First-principles data

| Compound | Symmetry | System | Theory | Remark | Result |
|---|---|---|---|---|---|
| tetragonal ordered CsNa₀.₅Li₀.₅Te | P4̄m2 | - | DFT (PBEsol) | - | mean atomic volume 36.8 Å^3/atom |
| rhombohedral lithium lanthanum iron oxide LiLa₂FeO₆ | R3̄ | S-on-Fe substitution, 1 in 4 | DFT (PBEsol) | not the ground state | total spin magnetic moment of the cell 8 μ_B; largest atomic spin magnetic moment 2.033 μ_B |
| tetragonal Au₅Ag₂Cu intermetallic | I4/mmm | - | HSE06 hybrid DFT | doubtful: it includes the strain energy of another functional's geometry | E_form -0.05 eV atom⁻¹ |
| tetragonal Zr₂CrZn intermetallic | P4/mmm | (110)-oriented surface, 6.9 Å film | HSE06 hybrid DFT | - | net magnetic moment μ 0.50 μB/atom |
| tetragonal Ca₄Mg₅Sc intermetallic | P4/mmm | (110)-oriented surface, 10.7 Å film | MACE-MPA-0 (machine-learned potential) | - | surface energy 0.57 J m⁻² |
| tetragonal Hf₂NbGa intermetallic | P4/mmm | (110)-oriented surface, 9.7 Å film | DFT (PBEsol) | - | E_vac − EF 4.42 eV |
| CsK3Au2Sb2 | Pm | neutral Au vacancy, 32-atom cell, from the pure elements | SevenNet-l3i5 (machine-learned potential) | doubtful: it relaxed to a cell whose proportions differ from the given one's by over 8% | energy of formation 1.00 eV |
| monoclinic ordered CdSnP₀.₅Sb₁.₅ | C2 | Bi-on-Cd substitution, 12.5% Bi | rev-vdW-DF2 | - | calculated E_LUMO − E_HOMO 0.000 eV |